SrBr$_2$ (strontium bromide) (space group Pnma, #62) by the relaxation of a second structure type (r2SCAN) → calculated Kohn–Sham gap of the rutile phase 5.11 eV